Computed values

According to r²SCAN, La2Cu2AsO2Se (space group P4mm) has a modulus of rigidity (G) of 41.7 GPa, an E of 107 GPa, a transverse contraction ratio of 0.28, a ρ of 6.71 g/cm³, a hydrostatic bulk modulus of 77.8 GPa and an elastic anisotropy (universal index) of 0.30.
At the r²SCAN level, Pd6AlGe (space group P4/mmm) shows an average net Bader charge per Pd atom of -0.38 e, an average net Bader charge per Al atom of 1.77 e and an average net Bader charge per Ge atom of 0.48 e.
At the r²SCAN level, HfNb2Sn (space group P4/mmm) shows an average net Bader charge per Hf atom of 0.97 e, an average net Bader charge per Nb atom of 0.10 e and an average net Bader charge per Sn atom of -1.16 e.
According to r²SCAN+rVV10, C12H12O3SeW (space group P-1) has a number of electrons in occupied 2p states per O atom of 4.4, a DOS-weighted average of E − E_VBM over occupied O 2p states of -6.75 eV, a number of electrons in occupied 4p states per Se atom of 4.2 and a DOS-weighted average of E − E_VBM over occupied Se 4p states of -1.70 eV.
At the r²SCAN level, eta-carbide W4Co2C shows a magnitude of the Co spin magnetic moment with spin-orbit coupling of 0.95 μB and a net spin moment μ_S from a spin-orbit calculation of 1.76 μB per formula unit.
At the r²SCAN+rVV10 level, La3Sb2Te (space group P-3m1) shows an average net Bader charge per La atom of 1.57 e, an average net Bader charge per Sb atom of -1.67 e and an average net Bader charge per Te atom of -1.38 e.
At the r²SCAN level, Zr2AuGa3 (space group Fmmm) shows a number of electrons in occupied 4d states per Zr atom of 3.1, an E_F-referenced center of mass of the occupied Zr 4d partial DOS of -2.33 eV, a number of electrons in occupied 5d states per Au atom of 9.5, an E_F-referenced center of mass of the occupied Au 5d partial DOS of -5.64 eV, a number of electrons in occupied 4s states per Ga atom of 1.0 and an E_F-referenced center of mass of the occupied Ga 4s partial DOS of -7.58 eV.
According to r²SCAN+rVV10, C14H7N3O6 (space group P2/c) has an average volume per atom of 10.4 Å3/atom.